Computed values

SnO2 (space group P42/mnm) with 1.04% of the O atoms replaced by Cl (5.7×10²⁰ cm⁻³), periodic dopants (q = 0, site sym. mm2), undoped r2SCAN cell, w/o SOC; LAK on r²SCAN geometries (remark: not checked against measurements); computed undoped band-gap energy E_g0: 2.185 eV
β-Ga2O3 (C2/m) with substitutional Al_Ga at a concentration of 1.6×10²¹ cm⁻³ (4.17% of Ga sites), uncharged dopants in a regular array, each next to 6 oxygen atoms, r2SCAN lattice as before doping, mirror-only site symmetry, SOC ignored; HSE06 on r²SCAN geometries (remark: not checked against measurements); computed undoped band-gap energy E_g0: 4.149 eV